{"compound": "MgIr2Ga", "space_group": "P4/mmm", "method": "r²SCAN", "lowest zone-center optical phonon frequency (negative if imaginary) [cm⁻¹]": 90.42}
{"compound": "ordered In0.5Ga0.5P0.5Sb0.5", "space_group": "R3m", "system": "+2.4% uniaxial strain along [0001]", "method": "GGA-PBEsol", "lowest zone-center optical phonon frequency (negative if imaginary) [cm⁻¹]": 32.86}